(0001)-oriented wurtzite AlN between short-circuited titanium-terminated TiN(111) electrodes, 8 cation planes thick, rock-salt TiN strained to fit the film, abrupt single-domain model, with 1/3 N removed for each outermost cation at its top interface, polarized toward the top interface | HSE06 band edges on the r2SCAN+rVV10 line-up (remark: this method missed its lab check; sensitive to spin) | electron barrier height for polarization directed away from the interface 2.21 eV | n-type SBH (polarization into the interface) 2.00 eV | hole Schottky barrier height with polarization pointing away from the interface 3.46 eV | hole Schottky barrier height with polarization pointing toward the interface 3.67 eV
a shorted capacitor of polar (Pca21) HfO2 (001) between C-ended TiC(111) electrodes, 8 cation planes thick, rock-salt TiC strained to fit the film, single domain, polarization counted from cubic fluorite | HSE06 band edges on the r2SCAN+rVV10 line-up (remark: this method missed its lab check; an electrode reconstructed; an interface reacted) | electron barrier height for polarization directed away from the interface 2.22 eV | n-type SBH (polarization into the interface) 3.41 eV | hole Schottky barrier height with polarization pointing away from the interface 4.02 eV | hole Schottky barrier height with polarization pointing toward the interface 2.83 eV
a shorted capacitor of polar (Pca21) HfO2 (111) between Ru(0001) electrodes, 6 cation planes thick, hcp Ru strained to fit the film, abrupt single-domain model, polarization counted from cubic fluorite, with 1 O added for each outermost cation at its top interface, polarized toward the top interface | TASK on r2SCAN+rVV10 geometries (remark: the same calculation in HSE06 missed its lab check) | electron barrier height for polarization directed away from the interface 2.66 eV | n-type SBH (polarization into the interface) 3.67 eV | hole Schottky barrier height with polarization pointing away from the interface 3.18 eV | hole Schottky barrier height with polarization pointing toward the interface 2.16 eV
short-circuited metal-insulator-metal stack (metal: Mo(110), insulator: wurtzite Al$_{0.67}$Sc$_{0.33}$N(0001)), 8 cation planes thick, ordered alloy with zigzag chains of the rarer cation, bcc Mo strained to fit the film, single domain, with In in place of all the outermost cations at its top interface, polarized away from the top interface | r2SCAN+rVV10 (remark: the same calculation in HSE06 missed its lab check; an interface reacted) | electron barrier height for polarization directed away from the interface 1.48 eV | n-type SBH (polarization into the interface) 1.36 eV | hole Schottky barrier height with polarization pointing away from the interface 1.72 eV | hole Schottky barrier height with polarization pointing toward the interface 1.83 eV
a shorted capacitor of wurtzite Ga0.67Sc0.33N (0001) between Pd(111) electrodes, 8 cation planes thick, ordered alloy with zigzag chains of the rarer cation, fcc Pd strained to fit the film, abrupt single-domain model | PBEsol with a finer k-mesh on r2SCAN+rVV10 geometries (remark: the same calculation in HSE06 missed its lab check) | electron barrier height for polarization directed away from the interface 1.98 eV | n-type SBH (polarization into the interface) 1.83 eV | hole Schottky barrier height with polarization pointing away from the interface 1.06 eV | hole Schottky barrier height with polarization pointing toward the interface 1.21 eV
V(001)/P4mm-KNbO$_{3}$(001)/V(001) junction in short circuit, 17 cation planes thick, ending in KO, bcc V strained to fit the film, started as one domain, polarity named as it started | PBEsol on r2SCAN+rVV10 geometries (remark: the same calculation in HSE06 missed its lab check; the electrode is strained by up to 5.8%; the film split into two opposed domains, so its polarization and field are only means; sensitive to the k-mesh; carriers spilled into the film in r2SCAN+rVV10, so barriers and fields reflect a pinned band edge, not the interface; rough, as the potential in the film isn't linear) | electron barrier height for polarization directed away from the interface -0.48 eV | n-type SBH (polarization into the interface) -0.49 eV | hole Schottky barrier height with polarization pointing away from the interface 2.00 eV | hole Schottky barrier height with polarization pointing toward the interface 2.01 eV
a shorted capacitor of polar (Pca21) Hf0.5Zr0.5O2 (111) between Rh(111) electrodes, 6 cation planes thick, ordered alloy, fcc Rh strained to fit the film, abrupt single-domain model, polarization counted from cubic fluorite, with 1/2 O added and 1/2 H added for each outermost cation at its top interface, polarized toward the top interface | LDA on r2SCAN+rVV10 geometries (remark: the same calculation in HSE06 missed its lab check) | electron barrier height for polarization directed away from the interface 1.81 eV | n-type SBH (polarization into the interface) 2.18 eV | hole Schottky barrier height with polarization pointing away from the interface 2.16 eV | hole Schottky barrier height with polarization pointing toward the interface 1.79 eV
TiN/o-Hf$_{0.5}$Zr$_{0.5}$O$_{2}$/TiN stack in short circuit ((001)-oriented Pca2_1 film, Ti-terminated (111) electrodes), 8 cation planes thick, ordered alloy, rock-salt TiN strained to fit the film, abrupt single-domain model, polarization counted from cubic fluorite, with Hf in place of all the outermost cations at its top interface, polarized away from the top interface | r2SCAN+rVV10 (remark: the same calculation in HSE06 missed its lab check; the film became distorted at an interface) | electron barrier height for polarization directed away from the interface 0.84 eV | n-type SBH (polarization into the interface) 0.39 eV | hole Schottky barrier height with polarization pointing away from the interface 3.75 eV | hole Schottky barrier height with polarization pointing toward the interface 4.19 eV
Pt(001)/P4mm-PbZr$_{0.5}$Ti$_{0.5}$O$_{3}$(001)/Pt(001) junction in short circuit, 16 cation planes thick, ending in (Zr,Ti)O2 below and PbO above, ordered alloy, fcc Pt strained to fit the film, abrupt single-domain model, polarized away from the top interface | RPBE on r2SCAN+rVV10 geometries (remark: the same calculation in HSE06 missed its lab check) | electron barrier height for polarization directed away from the interface 1.79 eV | n-type SBH (polarization into the interface) 0.75 eV | hole Schottky barrier height with polarization pointing away from the interface 0.71 eV | hole Schottky barrier height with polarization pointing toward the interface 1.75 eV
Pca2_1 Hf$_{0.5}$Zr$_{0.5}$O$_{2}$(111) ferroelectric capacitor with Pt(111) electrodes under short-circuit boundary conditions, 6 cation planes thick, ordered alloy, fcc Pt strained to fit the film, abrupt single-domain model, polarization counted from cubic fluorite, with Si in place of all the outermost cations at its top interface, polarized away from the top interface | r2SCAN+rVV10 (remark: the same calculation in HSE06 missed its lab check; an electrode reconstructed; rough, as the potential in the film isn't linear; the film became distorted at an interface) | electron barrier height for polarization directed away from the interface 3.54 eV | n-type SBH (polarization into the interface) 2.47 eV | hole Schottky barrier height with polarization pointing away from the interface 0.87 eV | hole Schottky barrier height with polarization pointing toward the interface 1.94 eV
a shorted capacitor of polar (Pca21) Hf0.5Zr0.5O2 (001) on Ti-ended TiN(111) and under Ir(111), 8 cation planes thick, ordered alloy, rock-salt TiN and fcc Ir strained to fit the film, abrupt single-domain model, polarization counted from cubic fluorite, polarized away from the top interface | spin-polarized r2SCAN+rVV10 on geometries relaxed without spin (remark: the same calculation in HSE06 missed its lab check; the top electrode is strained by up to 6.9%; the film became distorted at an interface) | electron barrier height for polarization directed away from the interface 2.10 eV | n-type SBH (polarization into the interface) 0.46 eV | hole Schottky barrier height with polarization pointing away from the interface 2.46 eV | hole Schottky barrier height with polarization pointing toward the interface 4.09 eV
slab of hexagonal wurtzite Al$_{0.67}$Sc$_{0.33}$N(0001) in contact on both sides with the (0001) surface of short-circuited ruthenium electrodes, 8 cation planes thick, ordered alloy with zigzag chains of the rarer cation, hcp Ru strained to fit the film, abrupt single-domain model, with 1/3 N removed for each outermost cation at its top interface, polarized away from the top interface | r2SCAN+rVV10 (remark: the same calculation in HSE06 missed its lab check) | electron barrier height for polarization directed away from the interface 1.33 eV | n-type SBH (polarization into the interface) 1.75 eV | hole Schottky barrier height with polarization pointing away from the interface 2.00 eV | hole Schottky barrier height with polarization pointing toward the interface 1.58 eV
a shorted capacitor of wurtzite Ga0.67Sc0.33N (0001) between Zr-ended ZrN(111) electrodes, 8 cation planes thick, ordered alloy with zigzag chains of the rarer cation, rock-salt ZrN strained to fit the film, single domain | PBEsol with a finer k-mesh on r2SCAN+rVV10 geometries (remark: the same calculation in HSE06 missed its lab check; an interface reacted; carriers spilled into the film in r2SCAN+rVV10, so barriers and fields reflect a pinned band edge, not the interface) | electron barrier height for polarization directed away from the interface -0.02 eV | n-type SBH (polarization into the interface) 1.09 eV | hole Schottky barrier height with polarization pointing away from the interface 3.04 eV | hole Schottky barrier height with polarization pointing toward the interface 1.94 eV
a shorted capacitor of polar (Pca21) ZrO2 (001) between Ti-ended TiN(111) electrodes, 8 cation planes thick, rock-salt TiN strained to fit the film, abrupt single-domain model, polarization counted from cubic fluorite, with 1/2 N added for each outermost cation at its top interface, polarized away from the top interface | LDA on r2SCAN+rVV10 geometries (remark: the same calculation in HSE06 missed its lab check; a band edge is near the Fermi level in r2SCAN+rVV10, so carriers may spill into the film; electrons in the film probably pin an interface's barrier) | electron barrier height for polarization directed away from the interface 0.78 eV | n-type SBH (polarization into the interface) 0.25 eV | hole Schottky barrier height with polarization pointing away from the interface 3.04 eV | hole Schottky barrier height with polarization pointing toward the interface 3.58 eV
a shorted capacitor of tetragonal (P4mm) BaTiO3 (001) on SrO-ended SrRuO3(001) and under SrO-ended SrVO3(001), 17 cation planes thick, ending in TiO2, cubic perovskite SrRuO3 and cubic perovskite SrVO3 strained to fit the film, abrupt single-domain model, polarized away from the top interface | HSE06 band edges on the r2SCAN+rVV10 line-up (remark: this method missed its lab check; sensitive to spin; a band edge is near the Fermi level in r2SCAN+rVV10, so carriers may spill into the film) | electron barrier height for polarization directed away from the interface 0.94 eV | n-type SBH (polarization into the interface) 0.59 eV | hole Schottky barrier height with polarization pointing away from the interface 2.38 eV | hole Schottky barrier height with polarization pointing toward the interface 2.73 eV
a shorted capacitor of wurtzite AlN (0001) between Pt(111) electrodes, 8 cation planes thick, fcc Pt strained to fit the film, abrupt single-domain model, with 1/3 N removed for each outermost cation at its top interface, polarized away from the top interface | TASK on r2SCAN+rVV10 geometries (remark: the same calculation in HSE06 missed its lab check; an electrode reconstructed) | electron barrier height for polarization directed away from the interface 3.72 eV | n-type SBH (polarization into the interface) 4.32 eV | hole Schottky barrier height with polarization pointing away from the interface 2.30 eV | hole Schottky barrier height with polarization pointing toward the interface 1.70 eV
slab of hexagonal wurtzite AlN(0001) in contact on both sides with the (0001) surface of short-circuited ruthenium electrodes, 8 cation planes thick, hcp Ru strained to fit the film, abrupt single-domain model, with 1/3 N removed for each outermost cation at its top interface, polarized toward the top interface | TASK on r2SCAN+rVV10 geometries (remark: the same calculation in HSE06 missed its lab check) | electron barrier height for polarization directed away from the interface 3.76 eV | n-type SBH (polarization into the interface) 1.01 eV | hole Schottky barrier height with polarization pointing away from the interface 2.17 eV | hole Schottky barrier height with polarization pointing toward the interface 4.92 eV
short-circuited metal-ferroelectric-metal capacitor with (001)-oriented Pca21 Hf$_{0.5}$Zr$_{0.5}$O$_{2}$ and RuAl(110) electrodes, 8 cation planes thick, ordered alloy, CsCl-type RuAl strained to fit the film, abrupt single-domain model, polarization counted from cubic fluorite, with 1/2 O added and 1/2 H added for each outermost cation at its top interface, polarized toward the top interface | r2SCAN+rVV10 (remark: the same calculation in HSE06 missed its lab check) | electron barrier height for polarization directed away from the interface 1.63 eV | n-type SBH (polarization into the interface) 1.84 eV | hole Schottky barrier height with polarization pointing away from the interface 2.97 eV | hole Schottky barrier height with polarization pointing toward the interface 2.76 eV
Cr(001)/P4mm-PbZr$_{0.5}$Ti$_{0.5}$O$_{3}$(001)/Cr(001) junction in short circuit, 16 cation planes thick, ending in (Zr,Ti)O2 below and PbO above, ordered alloy, bcc Cr strained to fit the film, abrupt single-domain model, polarized toward the top interface | PBEsol on r2SCAN+rVV10 geometries (remark: the same calculation in HSE06 missed its lab check; sensitive to spin; a band edge may be pinned at the Fermi level) | electron barrier height for polarization directed away from the interface 0.36 eV | n-type SBH (polarization into the interface) 0.25 eV | hole Schottky barrier height with polarization pointing away from the interface 2.04 eV | hole Schottky barrier height with polarization pointing toward the interface 2.15 eV
a shorted capacitor of wurtzite Ga0.67Sc0.33N (0001) between Mo(110) electrodes, 8 cation planes thick, ordered alloy with zigzag chains of the rarer cation, bcc Mo strained to fit the film, single domain | HSE06 band edges on the r2SCAN+rVV10 line-up (remark: this method missed its lab check; the electrode is strained by up to 5.2%; an interface reacted) | electron barrier height for polarization directed away from the interface 1.63 eV | n-type SBH (polarization into the interface) 1.76 eV | hole Schottky barrier height with polarization pointing away from the interface 2.67 eV | hole Schottky barrier height with polarization pointing toward the interface 2.54 eV
shorted FeCAP made of (001)-oriented Pca21 Hf$_{0.5}$Zr$_{0.5}$O$_{2}$ and Re(0001) electrodes, 8 cation planes thick, ordered alloy, hcp Re strained to fit the film, abrupt single-domain model, polarization counted from cubic fluorite | PBEsol on r2SCAN+rVV10 geometries (remark: the same calculation in HSE06 missed its lab check; the electrode is strained by up to 5.5%) | electron barrier height for polarization directed away from the interface 1.31 eV | n-type SBH (polarization into the interface) 2.17 eV | hole Schottky barrier height with polarization pointing away from the interface 2.76 eV | hole Schottky barrier height with polarization pointing toward the interface 1.89 eV